Formula	Symmetry	Case	Method	Density of states N(E) averaged over approximately EF ± 0.2 eV [states/eV per atom]
intermetallic Co2PtNi2Al5 (110)	P4/mmm	4.0 Å thick	GGA-PBEsol	0.873